formula & symmetry & system & functional & result & expt. \\
\hline
triclinic Ag$_3$NbNiO$_5$ & P-1, triclinic & - & r²SCAN+U & formation energy -1.4 eV per atom & - \\
monoclinic Mn$_2$Ni$_3$Si$_3$ & Pm, monoclinic & - & r2SCAN & volume 12 Å³ per atom & - \\
monoclinic HfO$_5$Ti$_3$ & C2, monoclinic & - & r²SCAN+U & density 6.35 g/cm³; energy above competing phases 270 meV/atom; states at Fermi level 0.20 per eV per atom & - \\
orthorhombic Cu$_3$Ge$_2$Y & Cmcm, orthorhombic & - & r2SCAN & formation energy -0.4 eV per atom & - \\
rhombohedral Co$_4$Ni & R-3m, rhombohedral & - & r2SCAN & density 9.18 g/cm³; energy above competing phases 19 meV/atom; cohesive energy 4.71 eV/atom; states at Fermi level 0.48 per eV per atom & - \\
orthorhombic La$_2$SbTe$_2$ (010) & Ibam, orthorhombic & - & r²SCAN+rVV10 & surface energy 0.5 J/m² & - \\
tetragonal Al$_4$Ge$_3$ & P-4m2, tetragonal & without spin polarization & r2SCAN & volume 20 Å³ per atom & - \\
FeAlGe2 & Pmma & - & r2SCAN & formation energy 0.1 eV per atom & - \\
CsInO2 & I-42d & - & r2SCAN & volume 21 Å³ per atom & - \\
triclinic C$_{26}$H$_{22}$O$_2$N$_6$S$_{16}$ & P-1, triclinic & gap: HSE06, wavelength: 589, thickness: 500 & r2SCAN & theoretical Kane energy of the transition across the least direct gap 0.00 eV & - \\
triclinic Ag$_2$CuO$_4$Se & P-1, triclinic & - & r²SCAN+rVV10 & formation energy -0.6 eV per atom & - \\
BaPb2 & P-3m1 & - & r²SCAN+rVV10 & bulk modulus 35 GPa & - \\
monoclinic O$_6$OsSb$_2$ (100) & C2/c, monoclinic & - & r2SCAN & surface energy 0.6 J/m² & - \\
CsSr4YAs4 & P1 & no spin & r2SCAN & formation energy -1.1 eV per atom & - \\
tetragonal CoPd$_2$Sb & I4/mmm, tetragonal & - & r2SCAN & volume 16 Å³ per atom & - \\
tetragonal CrO & P4$_2$/mmc, tetragonal & - & HSE06 & theoretical least direct gap 2.81 eV; density 4.82 g/cm³ & - \\
Ta2S5 & Immm & - & r²SCAN+rVV10 & density 5.79 g/cm³; energy above competing phases 237 meV/atom; cohesive energy 5.41 eV/atom; states at Fermi level 0.09 per eV per atom & - \\
tetragonal AcInTe$_2$ & I4$_1$/amd, tetragonal & - & rev-vdW-DF2 & theoretical least direct gap 1.07 eV & - \\
monoclinic (CH$_3$F)$_2$(Cl$_2$) & C2/m, monoclinic & - & rev-vdW-DF2 & formation energy -0.5 eV per atom & - \\
PdRu2O4 & Pm & - & r2SCAN & largest atomic moment 0.79 μB; magnetisation 0.04 T; size of the spin polarisation at Fermi level 18 % & - \\
monoclinic F$_6$FeMn & C2/c, monoclinic & - & r²SCAN+U & largest atomic moment 4.08 μB; magnetisation 0.00 T; lead of parallel spins over the best other order -52 meV per magnetic atom & - \\
Cu3PdO4 & Cmmm & - & r²SCAN+U & shear modulus 31 GPa; Young's modulus 89 GPa & - \\
monoclinic NRb & C2/m, monoclinic & - & r2SCAN & formation energy -0.1 eV per atom & - \\
hexagonal MnSe & P6$_3$mc, hexagonal & - & r2SCAN & formation energy -0.9 eV per atom & MnSe (cubic, Fm-3m): formation enthalpy = -155.6 kJ/mol (298 K) \\
VWCr2 & P4/nmm & - & r2SCAN & density 10.14 g/cm³; energy above competing phases 28 meV/atom; cohesive energy 4.92 eV/atom; states at Fermi level 0.38 per eV per atom & - \\
triclinic AuF$_7$Ru & P-1, triclinic & - & r²SCAN+rVV10 & formation energy -1.6 eV per atom & - \\
Cr2InAs3 & P-6m2 & - & r²SCAN+rVV10 & net magnetic moment 0.0 μB per atom & - \\
tetragonal Mn$_4$Se$_2$Si & I4/mmm, tetragonal & - & HSE06 & theoretical band gap 1.4 eV & - \\
trigonal Cr$_2$Si & P-3m1, trigonal & - & r2SCAN & density 6.10 g/cm³; energy above competing phases 86 meV/atom; cohesive energy 3.99 eV/atom; states at Fermi level 0.47 per eV per atom & - \\
trigonal Ge$_3$Sb$_4$ & P-3m1, trigonal & - & r²SCAN+rVV10 & density 6.08 g/cm³; energy above competing phases 33 meV/atom; cohesive energy 3.30 eV/atom; states at Fermi level 0.14 per eV per atom & - \\
orthorhombic Br$_4$KTl (110) & P2$_1$2$_1$2$_1$, orthorhombic & - & r²SCAN+rVV10 & surface energy 0.2 J/m² & - \\
triclinic Mn$_4$NbV & P1, triclinic & - & r2SCAN & density 7.15 g/cm³; cohesive energy 3.96 eV/atom; states at Fermi level 0.804 per eV per atom & - \\